First-principles data

the reaction Al(CH3CH(CH2)CH3)* + H* → Al* + CH3CH(CH3)CH3* on Al-terminated D023-ZrAl3(110) by harmonic transition-state theory on r2SCAN+rVV10//rev-vdW-DF2 (remark: the same calculation in rev-vdW-DF2 missed its lab check on barriers) → 200 °C forward rate constant per site at unit coverages, log10(k/s⁻¹) -6.7, 300 °C forward rate constant per site at unit coverages, log10(k/s⁻¹) -3.2, 400 °C forward rate constant per site at unit coverages, log10(k/s⁻¹) -0.8, common logarithm of the rate constant of the back reaction in s⁻¹ per site, at 300 °C and unit coverages -4.3